When Al1 Ge1 O5 Y1 [Pbam] (+4.5% biaxial strain in the (010) plane) is calculated with r²SCAN, the strain energy Es is 41.76 meV per atom and the mean in-plane normal stress in the tension-positive convention is 12.99 GPa.
When Co8 Fe1 [I4/mmm] (+2% uniaxial strain along [110]) is calculated with SevenNet-l3i5 (machine-learned potential), the strain energy Es is 1.484 meV per atom and the uniaxial tensile stress (negative in compression) is 2.278 GPa.